{"formula": "monoclinic GaAl₆P₃As₄", "sg": "No. 12", "xc": "DFT (r2SCAN)", "incompressibility [GPa]": 92}
{"formula": "monoclinic InGa₂PSb₂", "sg": "No. 8", "xc": "PET-MAD-S 1.6 (machine-learned potential)", "mean atomic volume [A^3/atom]": 27.5}
{"formula": "fluorite-type PtGa2", "sg": "Fm-3m", "case": "-1% uniaxial strain along [001]", "xc": "SevenNet-0 (machine-learned potential)", "remark": "without LO-TO splitting", "top zone-centre optical mode [cm⁻¹]": 139}
{"formula": "tetragonal intermetallic TaNi₆Cd", "sg": "No. 123", "case": "keeping the TaNi₆In lattice", "xc": "DFT (r2SCAN)", "ab-plane electron-phonon resistivity at 300 K [uOhm cm]": 15.74, "c-axis ρ_e-ph at 300 K [uOhm cm]": 33.55, "λ_e-ph": 0.135, "conduction-electron mean free path at 300 K [nm]": 11.94}
{"formula": "monoclinic indium gallium bismuth sulfide InGaBi₂S₂", "sg": "No. 8", "xc": "r²SCAN+D4", "average electron effective mass [m_e]": 0.18}
{"formula": "Li2AgSbS4", "sg": "I-42m", "xc": "DFT-PBEsol", "elastic stiffness constant C33 [GPa]": 42.00, "elastic stiffness constant C44 [GPa]": 16.20, "polycrystalline Poisson's ratio ν (Hill average)": 0.348, "speed of sound (longitudinal, polycrystalline) [km s⁻¹]": 3.974, "v_t (polycrystal) [km s⁻¹]": 1.918, "Debye temperature Θ_D from the average sound velocity [K]": 230.0}
{"formula": "rhombohedral intermetallic Ca₂RhPt₃", "sg": "No. 166", "xc": "hybrid DFT (HSE06)", "mean atomic volume [A^3/atom]": 18.3}
{"formula": "wurtzite ZnO", "case": "+1% [1-100] uniaxial strain, lateral dimensions fixed", "xc": "rigid-ion Morse (force field)", "lowest zone-centre optic mode frequency (negative when imaginary) [cm⁻¹]": 111.8}